| Compound | Space group | System | Theory | Remark | Result |
|---|---|---|---|---|---|
| Fe-Ni compound Fe₃Ni | Pm-3n, No. 223 | - | SCAN | - | DOS within ~0.4 eV of EF 0.619 states/eV per atom; spin polarization ratio near the Fermi energy -57.56 %; highest spin magnetic moment among all atomic sites 2.817 Bohr magnetons |
| Ca2Au8Sn | P-1 | Pt substituting for Au (site 4 of 4), 1 in 24 | r²SCAN-L | - | DOS within ~0.4 eV of EF 0.345 states/eV per atom |
| Sc-Ir-Co compound Sc₄IrCo₂ | R-3m, No. 166 | Zn dopant on a Co site, 1/8 substitution | LDA | - | DOS within ~0.4 eV of EF 0.598 states/eV per atom |
| Mo₃PdSe₈ (molybdenum palladium selenide) | R-3, No. 148 | - | PBEsol | - | DOS within ~0.4 eV of EF 0.601 states/eV per atom; spin polarization ratio near the Fermi energy -13.03 %; highest spin magnetic moment among all atomic sites 1.012 Bohr magnetons; energy relative to the composition-weighted average of PdSe₂ and MoSe₂ in their Pa-3 forms -61.56 meV atom⁻¹ |
| B20 nickel monosilicide | - | - | HISS | - | DOS within ~0.4 eV of EF 0.224 states/eV per atom |
| Ta₃Nb₄N₇ (tantalum niobium nitride) | I4/mmm, No. 139 | Bi dopant on a Nb site (site 1 of 2), 25% Bi substitution | r²SCAN | - | DOS within ~0.4 eV of EF 0.391 states/eV per atom |
| Hf₂Zr₂Al₂C₅ (hafnium zirconium aluminum carbide) | Cm, No. 8 | Fe dopant on an Al site (4-fold site), 1/6 substitution | LDA | - | DOS within ~0.4 eV of EF 0.374 states/eV per atom |
| Hf₂NiAsP | P6₃/mmc, No. 194 | Ag dopant on a Ni site, 1/6 substitution | TM | - | DOS within ~0.4 eV of EF 0.294 states/eV per atom |
| ordered BaSr₀.₇₅Ca₀.₂₅Bi | I-42m, No. 121 | - | HSE06 | - | DOS within ~0.4 eV of EF 0.961 states/eV per atom; highest zone-center phonon frequency of the computed cell 148.5 cm^-1 |
| TaMn3 | P3m1 | neutral Ta-on-Mn antisite (site 3 of 5), 36-atom cell | r²SCAN | not the ground state; doubtful: the cells may be in different spin or electronic states, so their differences needn't come from the stated change | DOS within ~0.4 eV of EF 0.829 states/eV per atom; spin polarization ratio near the Fermi energy 10.15 %; total spin magnetic moment of the cell 37.23 Bohr magnetons |
| Sc₄InGeC₂ | P-6m2, No. 187 | - | LDA+SOC | - | DOS within ~0.4 eV of EF 0.461 states/eV per atom |
| LaIrIn4 | Pmma | - | r²SCAN+SOC | doubtful: the average over energy may be far from the value at the Fermi level itself, and can even change the other way | DOS within ~0.4 eV of EF 0.399 states/eV per atom |
| cubic double perovskite Ba₂YMoO₆ | - | - | PBEsol | - | DOS within ~0.4 eV of EF 0.350 states/eV per atom |
| Mn-Pt-Ag compound Mn₂PtAg | F222, No. 22 | - | optB86b-vdW | - | DOS within ~0.4 eV of EF 0.680 states/eV per atom; spin polarization ratio near the Fermi energy -42.80 %; highest spin magnetic moment among all atomic sites 3.765 Bohr magnetons |
| C15 TaV₂ | Fd-3m, No. 227 | - | PBEsol | - | DOS within ~0.4 eV of EF 1.320 states/eV per atom |
| TaIrSi (tantalum iridium silicide) | Pnma, No. 62 | Nb dopant on a Ta site, 1/8 substitution | PBEsol | - | DOS within ~0.4 eV of EF 0.326 states/eV per atom |
| La₆YS₈ (lanthanum yttrium sulfide) | I4/mmm, No. 139 | neutral La-site vacancy, 30-atom simulation cell | r²SCAN | doubtful | DOS within ~0.4 eV of EF 0.377 states/eV per atom |
| YRu₂Ga₂B (yttrium ruthenium gallium boride) | P4/mmm, No. 123 | Au dopant on a Ru site, 1/8 substitution | r²SCAN+rVV10 | - | DOS within ~0.4 eV of EF 0.365 states/eV per atom |
| CaFe2Al3 | Cmcm | neutral N interstitial, 24-atom cell | HSE12s | - | DOS within ~0.4 eV of EF 0.304 states/eV per atom; spin polarization ratio near the Fermi energy -10.26 %; total spin magnetic moment of the cell 19.16 Bohr magnetons; highest spin magnetic moment among all atomic sites 2.799 Bohr magnetons |
| Fe-Pt-Ni compound Fe₃PtNi₄ | R-3m, No. 166 | neutral antisite Pt on the Fe sublattice, 32-atom simulation cell | HISS | - | DOS within ~0.4 eV of EF 0.204 states/eV per atom; spin polarization ratio near the Fermi energy -16.40 %; highest spin magnetic moment among all atomic sites 3.413 Bohr magnetons |
| Ta₂Nb₄As₃P₃ | Cm, No. 8 | vanadium dopant on a Nb site (site 1 of 4), 1/12 substitution | rev-vdW-DF2 | - | DOS within ~0.4 eV of EF 0.279 states/eV per atom |
| Ca-Y-Al compound Ca₃YAl₈ | P3m1, No. 156 | neutral antisite Al on the Ca sublattice (next to 12 Al, 1 Ca and 3 Y), 36-atom simulation cell | r²SCAN | - | DOS within ~0.4 eV of EF 0.495 states/eV per atom |
| Ca-Pd-Au compound CaPdAu | C2/m, No. 12 | Cd dopant on an Au site, 1/12 substitution | SOGGA | - | DOS within ~0.4 eV of EF 0.368 states/eV per atom |
| Sc-Mo-Cr-Co compound Sc₂Mo₂Cr₇Co | Cmm2, No. 35 | short dopant–dopant distance | AM05 | - | DOS within ~0.4 eV of EF 1.055 states/eV per atom |
| Ba₂GaAl₄Si₃ (barium gallium aluminum silicide) | P-4m2, No. 115 | neutral antisite Ga on the Si sublattice (4-fold site), 40-atom simulation cell | HSE06 | doubtful | DOS within ~0.4 eV of EF 0.262 states/eV per atom |
| Y₂Cu₂Te (yttrium copper telluride) | P-6m2, No. 187 | Mn dopant on a Cu site (site 2 of 2), 12.5% Mn substitution | TASK | - | DOS within ~0.4 eV of EF 0.487 states/eV per atom; spin polarization ratio near the Fermi energy -13.00 %; highest spin magnetic moment among all atomic sites 4.005 Bohr magnetons |
| Ge₂Si₅C₅Sn₂ | R3m, No. 160 | Pb dopant on a Ge site (site 2 of 2), 1/6 substitution | HSE06 | - | DOS within ~0.4 eV of EF 0.123 states/eV per atom |
| Nb2WMoSe8 | P3m1 | - | r²SCAN+rVV10 | - | DOS within ~0.4 eV of EF 0.377 states/eV per atom |
| Si₂CGe | Pmm2, No. 25 | B dopant on a Si site (site 6 of 6), 1/24 substitution | r²SCAN-L | - | DOS within ~0.4 eV of EF 0.108 states/eV per atom |
| ordered CdSnSe₀.₅STe₀.₅ | P4mm, No. 99 | - | HSE06 | - | DOS within ~0.4 eV of EF 0.090 states/eV per atom |
| Y8CSe3S4 | R-3m | neutral S vacancy (site 2 of 2), 32-atom cell | r²SCAN+SOC | - | DOS within ~0.4 eV of EF 0.370 states/eV per atom |
| D022 niobium trialuminide | - | Pd dopant on a Nb site, 1/9 substitution | MS2 | - | DOS within ~0.4 eV of EF 0.184 states/eV per atom |